{"compound": "monoclinic B₂CI₅La₄", "space_group": "#12", "system": "structure optimized with r2SCAN, axes chosen so that a > c > b", "method": "r2SCAN+SOC + Boltzmann transport with a constant relaxation time", "remark": "the same calculation in r2SCAN missed its lab check on Hall coefficients for a constant mean free path; without dispersion, so weakly bound layers or chains may lie too far apart; a component's sign depends on the scattering that is assumed; so anisotropic that a polycrystal's value can lie far from the mean; numerically unsure, as it hardly conducts in one direction", "ordinary weak-field Hall coefficient at 295 K (negative if electron-like) (averaged over directions) [×10⁻¹⁰ m³/C]": -379}
{"compound": "interstitial H in a non-crystalline In-Ga-Zn mixed oxide (In:Ga:Zn = 1:3:2 by moles of metal)", "system": "168-atom cell, configuration 8, Fermi energy at the conduction band edge, ½H₂ reference", "method": "HSE06", "remark": "a learned potential made the glass; not checked against measurements", "formation energy at the most stable site (charge +1) [eV]": -0.69, "formation energy at the most stable site (charge -1, counting only the hydride at -1) [eV]": 0.40}
{"compound": "junction of (111)-oriented fcc copper with (110)-oriented B32-phase LiAl", "system": "sequence from the lowest layer up, 10:2 near-coincidence of surface cells, strains within 1.2%, 6° rotation between one crystal's close-packed rows and the next's", "method": "r2SCAN", "remark": "an idealized interface", "interlayer spacing (between the lower Cu and the upper LiAl) [Å]": 2.11, "shortest Cu-Li distance (between the lower Cu and the upper LiAl) [Å]": 2.53, "shortest Cu-Al distance (between the lower Cu and the upper LiAl) [Å]": 2.47}
{"compound": "gas-phase dissociation nPrSH → nPr + SH", "system": "parent molecule: 1-propanethiol", "method": "B2GP-PLYP-D3(BJ)//ωB97X-D3(BJ)", "remark": "not checked against measurements", "bond dissociation energy at 0 K [eV]": 3.04}
{"compound": "NH₂/NH-terminated β-Si₃N₄(0001) (6.0 NH₂ nm⁻², 6.0 NH nm⁻²)", "system": "reaction N-SiH2(NEt2)* + NH3 → N-SiH2(NH2)* + HNEt2 (co-reactant's ligand exchange; following N-H* + SiH2(NEt2)2 → N-SiH2(NEt2)* + HNEt2; the grafted Si is bonded to one NH of the surface), A = 1.50 nm² per surface cell", "method": "transition-state theory on ωB97M-V//r2SCAN+rVV10", "remark": "r2SCAN+rVV10 missed its lab check on barriers", "log10 of the rate of crossing the barrier in s⁻¹ (from the gas at 1 Torr, per free site, 100 °C)": -15.6, "log10 of the rate of crossing the barrier in s⁻¹ (from the gas at 1 Torr, per free site, 200 °C)": -11.9, "log10 of the rate of crossing the barrier in s⁻¹ (from the gas at 1 Torr, per free site, 300 °C)": -9.5, "log10 of the rate of crossing the barrier in s⁻¹ (from the gas at 1 Torr, per free site, 400 °C)": -7.8, "log10 of the rate constant of crossing the barrier in s⁻¹ (from the adsorbed state, 100 °C)": -8.2, "log10 of the rate constant of crossing the barrier in s⁻¹ (from the adsorbed state, 200 °C)": -4.0}
{"compound": "hexagonal cobalt (Co)", "space_group": "#194", "system": "N at a vacancy trap site, ferromagnetic, N with 5 Co neighbors, vacancy formation included, N referenced to gas-phase N₂", "method": "RPBE", "remark": "not checked against measurements", "solution energy (without zero-point energy) [eV]": 2.20, "solution energy (with zero-point energy) [eV]": 2.23}
{"compound": "gas-phase reaction AlEt3 + HF → AlEt2F + C2H6", "method": "transition-state theory on PBE0-D3(BJ)", "remark": "not checked against measurements; the reactants first form a complex; the barrier from the reactants' complex may be much higher", "log10 of the rate per molecule in s⁻¹ under 100 Pa of the co-reactant (200 °C)": 6.3, "log10 of the rate per molecule in s⁻¹ under 100 Pa of the co-reactant (300 °C)": 5.7, "log10 of the rate per molecule in s⁻¹ under 100 Pa of the co-reactant (400 °C)": 5.3}
{"compound": "Al at the coincidence interface of Ru(0001) with β-Si3N4(0001)", "system": "most stable site, one solute atom per 1.58 nm², matched at 25:3 surface cells, rotated by 30°, Si3N4 strained by 2.6% and 2.6%", "method": "r2SCAN", "remark": "an idealized interface, with no sites tried inside the Si3N4", "shortest Al-N distance from the solute [Å]": 1.93, "shortest Al-Ru distance from the solute [Å]": 2.66, "Bader charge of the Al solute [e]": 1.96, "Hirshfeld magnetic moment of the Al solute [μB]": 0.00, "Voronoi volume of the Al solute [Å³]": 14.9}